First-principles data

crystal  space group  method  work function [eV]
MoSi2-type Au2Al(211) surface  I4/mmm  r2SCAN  4.65